Calculated properties

glassy Ga2O3, Ga atom (neighbours O at 1.84, 1.84, 1.92, 1.94 and 2.10 Å; nearest metal Ga at 2.91 Å; 4.92 Å from the defect) at an O vacancy holding one H (charge 0; as H on metal; the missing O was bonded to 3 Ga; nearest metals Ga at 1.9 Å, Ga at 2.1 Å, Ga at 2.3 Å, Ga at 3.1 Å and Ga at 3.1 Å)
functional: r2SCAN
remark: not checked against measurements; a learned potential made the glass; this method's Ga and In couplings were 30 to 70% too small in two measured radicals; the isotropic part lacks core polarization; this form is never the stable one in HSE06
A_iso(⁶⁹Ga): 170 MHz
smallest-magnitude ⁶⁹Ga A-tensor principal value: 165 MHz
intermediate-magnitude principal value of the ⁶⁹Ga hyperfine tensor: 165 MHz
gallium-69 principal hyperfine parameter A of largest magnitude: 180 MHz